Computed values

Within HSE06, the Al_Zr–N_O center in baddeleyite (zirconium(IV) oxide) (charge -1, spin 1/2, on the O site with 3 Zr at a mean 2.09 Å, about C1 symmetry, nucleus: Zr with 6 O at 2.05 to 2.31 Å and 1 N at 2.22 Å, 2.22 Å from the atom with the most spin) (remark: this charge is never the stable one) is found to have a ⁹¹Zr quadrupole coupling constant C_Q of -24.8 MHz, a quadrupolar asymmetry parameter η_Q of 0.85, an atomic spin population (Voronoi partitioning) of -0.007 electrons, an integrated s spin density inside the atomic PAW sphere of -0.003 electrons, a d-orbital spin population in the atom's PAW sphere of -0.008 electrons and an atomic f spin population ρ_f (PAW sphere) of 0.001 electrons.
Ga on Hf's site next to La on Zr's site in HfZrO4 [Pc] (polar orthorhombic phase, Hf and Zr in alternate (001) planes, charge -1, spin 1/2, about C1 symmetry, nucleus: Zr with 7 O at 2.05 to 2.30 Å, 2.15 Å from the atom with the most spin) was studied in PBEsol on HSE06 geometries (remark: this charge is never the stable one), where its ⁹¹Zr quadrupole coupling constant C_Q equals 35.6 MHz and its atomic spin population (Voronoi partitioning) equals -0.013 electrons.